With PBEsol+D3(BJ), we obtain for Ga2Al2N3Sb (Cmm2) a density of states N(E) averaged over approximately E_F ± 0.2 eV of 0.323 states/eV per atom.